First-principles data

Calculations on Sr4Sn2PO7 (#8) (middle dopant–dopant configuration) with hybrid DFT (HSE06) (remark: doubtful: it includes the strain energy of another functional's geometry) yield an interaction energy of the pair (negative for attraction) of -4.176 eV.
Calculations on Pb4Hf2Ti2SeO11 (#1) (short dopant–dopant distance) with DFT (PBEsol) (remark: doubtful: two programs disagree under PBEsol) yield an interaction energy of the pair (negative for attraction) of -1.149 eV.
With DFT-LDA, we obtain for Ba4Mg2AsO5 (#1) (far configuration) (remark: doubtful: it includes the strain energy of another functional's geometry) an interaction energy of the pair (negative for attraction) of -3.347 eV.
With rVV10, we obtain for Ga11GeSe6S6 (#157) (short dopant–dopant distance) (remark: doubtful: the reference from which the result counts may be unsound) an interaction energy of the pair (negative for attraction) of -0.932 eV.
Calculations on Hf2ZrTiAsS7 (#1) (far configuration) with SevenNet-l3i5+D3(BJ) (machine-learned potential) (remark: doubtful) yield an interaction energy of the pair (negative for attraction) of -0.369 eV.
Calculations on Sb12Se2Te21 (#1) (far configuration) with rVV10 (remark: doubtful: the cell's symmetry or starting geometry may have kept it from a lower structure) yield an interaction energy of the pair (negative for attraction) of -0.603 eV.
With DFT (r2SCAN), we obtain for CaLa13Zr2 (#38) (short dopant–dopant distance) (remark: doubtful) an interaction energy of the pair (negative for attraction) of -0.097 eV.
With r²SCAN+rVV10, we obtain for Mg6FePd5In2 (#12) (middle dopant–dopant configuration) (remark: doubtful: it includes the strain energy of another functional's geometry) an interaction energy of the pair (negative for attraction) of -0.059 eV.
Calculations on La3NiInSbS6 (P1) (middle pair) with DFT (r2SCAN) (remark: not the ground state; doubtful: the reference from which the result counts may be unsound) yield an interaction energy of the pair (negative for attraction) of -2.447 eV.
Calculations on Sc7TaPt2Pd4Zn2 (#160) (far configuration) with PET-MAD-S 1.6 (machine-learned potential) (remark: doubtful: the cells may differ in a second way, such as a distortion that only some of them made, so their differences needn't come from the stated change) yield an interaction energy of the pair (negative for attraction) of -0.027 eV.
With hybrid DFT (HSE06), we obtain for Y9Sn3PTe5 (#5) (short dopant–dopant distance) (remark: doubtful: it includes the strain energy of another functional's geometry) an interaction energy of the pair (negative for attraction) of 0.035 eV.
With DFT (r2SCAN), we obtain for Pd13Pt2Au18 (#1) (short dopant–dopant distance) (remark: doubtful: it includes the strain energy of another functional's geometry) an interaction energy of the pair (negative for attraction) of 0.045 eV.